Computed values

niobium tetrachloride [C2/m] / r2SCAN+D4 / total magnetic moment per atom: 0.00 Bohr magnetons per atom
thorium carbide (Th2C7) [P-3m1] / r²SCAN / total magnetic moment per atom: 0.00 Bohr magnetons per atom